Simulation summary

- η-Ti3N2 in R-3m: PET-OMat-S (machine-learned potential) B0 190 GPa
- WMoPt4 in P4/mmm: optB88-vdW B0 260 GPa
- Mg2CaSeS2 in Immm: PBEsol B0 66 GPa
- ordered Ca0.5Sr2.5As2 in P-3m1: PET-MAD-S 1.6 (machine-learned potential) B0 33 GPa
- In8Ta3Hf in I4/mmm: PBEsol B0 102 GPa
- Pd2Si3 in P63/mmc: PET-OMat-S (machine-learned potential) B0 133 GPa
- SrZrF6 (strontium hexafluorozirconate) in Fm-3m: SG4 B0 49 GPa
- Zn2Pb3Se5 in C2/m: PBEsol B0 19 GPa
- HgSn3S4 in Cmmm: r2SCAN B0 62 GPa
- InY3 in P4/mmm: PET-OMat-S (machine-learned potential) B0 44 GPa
- ordered NaSe0.5S0.5 in P63mc: PET-OMat-S (machine-learned potential) B0 23 GPa
- Zn5YSb in P4/mmm: HSE06 B0 57 GPa
- Al2InMgSr in Imm2: PBEsol B0 48 GPa
- ZnCd2HgS4 in P-42m: PET-OMat-S (machine-learned potential) B0 56 GPa
- CoTi2P in Amm2: SevenNet-0 (machine-learned potential) B0 177 GPa
- Ag3Al5 in Fmm2: EAM (force field) B0 103 GPa
- Co3Ni2Cu in P4/mmm: MACE-MPA-0 (machine-learned potential) B0 205 GPa
- AlZnZr2 in Cmmm: PBEsol B0 110 GPa
- CdZnBa4As4 in Cm: PBEsol B0 40 GPa
- Ti4ZnSiC2 in P-6m2: PBEsol B0 152 GPa
- BiYK2S4 in P2/m: PET-OMAD-S (machine-learned potential) B0 42 GPa
- LaScO3 (lanthanum scandate) in R3c: PBEsol B0 138 GPa
- ordered AlAs0.2Sb0.8 in I-4m2: r2SCAN B0 59 GPa
- InRbS2 in I-4m2: PBEsol B0 34 GPa
- CuPtY2 in Amm2: PBEsol B0 94 GPa
- SnTiS4 in I-4: PBEsol B0 14 GPa
- Nb4V2C3 in P31m: PBEsol B0 227 GPa
- Ta3Pt4Cu in Pmmm: HISS B0 263 GPa
- CuZnBaSi in R3m: PET-MAD-S 1.6 (machine-learned potential) B0 59 GPa
- TlAlGa4Ni6 in I4/mmm: MACE-MPA-0 (machine-learned potential) B0 141 GPa
- GaAlSrGe2 in I-4m2: r2SCAN (remark: doubtful: it relaxed to a cell whose proportions differ from the given one's by over 8%) B0 49 GPa
- Mg2Cd2SeTe3 in P3m1: PET-OMat-S (machine-learned potential) B0 36 GPa